Formula; Space group; System; Functional; Result
FeThI5Cl; P1; -; r²SCAN+U; "largest atom-resolved magnetic moment 3.63 Bohr magnetons; magnetisation μ0M 0.00 T; energy change from FM to the most stable non-FM ordering -1 meV per magnetic atom"
CaMn2Sb2; P-3m1; -; r2SCAN; volume per atom 26.4 Å³/atom
YbCN2; R-3m; -; r²SCAN+rVV10; enthalpy of formation -1.01 eV atom⁻¹
BaAuTeF; P4/nmm; -; HSE06; computed E_gap 1.46 eV
LiCu3ZrS4; P-43m; -; PBE; volume per atom 19.9 Å³/atom
ZrTiCr2Ge2; P-62m; double counting: fixed, kelvin: 600; PBEsol+DMFT at 600 K with a fixed double counting, paramagnetic; "energy gap from paramagnetic DMFT 0.0 eV; m*/m_DFT from DMFT 3.4; Sommerfeld coefficient γ per formula unit from DMFT 93.7 mJ/(mol K²); long-time μ_loc (DMFT) 2.0 Bohr magnetons; instantaneous on-site magnetic moment m_inst (DMFT) 2.80 Bohr magnetons"
Ca3Fe3O8; Pm; -; a learned potential, on a structure that the potential relaxed and DFT didn't; "volume after relaxation with a machine-learning interatomic potential instead of DFT 11.34 Å³/atom; ΔEf with both energy and relaxation from an ML potential instead of DFT -2.373 eV atom⁻¹; energy relative to competing phases from a machine-learning potential, on a geometry optimized with the potential but not with DFT 25 meV atom⁻¹"
Li2Ca3; R-3m; -; PBE+D3; volume per atom 31.9 Å³/atom